At the r2SCAN+rVV10 level, the band of the bend of OH bonded to Si (mixed with the Si-O stretch of OH bonded to Si; one mode per cell) at the reacting site after the step O-HfBr3* + H2S → O-HfBr2(SH)* + HBr (earlier: HfBr4 binds at O-H and loses Br as HBr) on Q³ α-cristobalite SiO₂(101) surface (4.9 SiOH nm⁻²) (1.6 nm² supercell) (remark: not checked against measurements; the product may have lower forms) shows an out-of-plane IR intensity per cell of 6.7 km/mol. At the rev-vdW-DF2 level, the band of the symmetric Ge-H stretch of GeH3 bonded to Ge (mixed with the symmetric Ge-H stretch of GeH3 bonded to Si; one mode per cell) at the reacting site after the step Ge2H6(g) → GeH3* + GeH3* (at two bonded surface atoms (bare Si and bare Ge)) on otherwise H-passivated (110) surface of Si (1.3 nm² supercell) (remark: not checked against measurements; the product may have lower forms) shows an out-of-plane IR intensity per cell of 62 km/mol.